{"formula": "InP", "case": "nitrogen-oxygen pair (N_{P}–O_{P}), defect charge of -1", "xc": "r²SCAN", "remark": "such values missed their lab check, which had only other elements; one k-point can split like atoms by about 0.3 eV", "ΔE_B(P 2p) w.r.t. perfect bulk (initial-state approx., 1 atom, 5.6 Å from defect center) [eV]": -0.21, "ΔE_B(P 2p) w.r.t. perfect bulk (initial-state approx., 1 atom, 6.1 Å from defect center) [eV]": -0.24, "ΔE_B(P 2p) w.r.t. perfect bulk (initial-state approx., 1 atom, 6.4 Å from defect center) [eV]": -0.24}